Computed values

Within r²SCAN+rVV10 on rev-vdW-DF2 geometries, an ordered monolayer of the amine C4H11N (R-NH2 → RNH2*, R = butyl) on clean Re(0001) (4.36 molecules per nm², 2 per cell) (remark: not checked against measurements) is found to have a reaction energy per molecule relative to the uncoated surface and gas-phase molecules (negative = favorable) of -1.31 eV and a substrate workfunction (WF) before SAM deposition of 5.17 eV.